crystal  space group  case  method  ¹⁷O A_iso [MHz]  ¹⁷O axial hyperfine parameter b with A∥ = a + 2b [MHz]  oxygen-17 quadrupole coupling constant (QCC) [MHz]  spin density integrated over the atom's Voronoi cell [electrons]
α-quartz SiO2  #154  carbon dopant on an oxygen site (C(O)), charge -1, spin 1/2, about C1 symmetry, nucleus: O with 2 Si at 1.60 to 1.62 Å, 3.49 Å from the atom with the most spin  PBEsol on HSE06 geometries  -3.74  -0.73  -5.29  0.011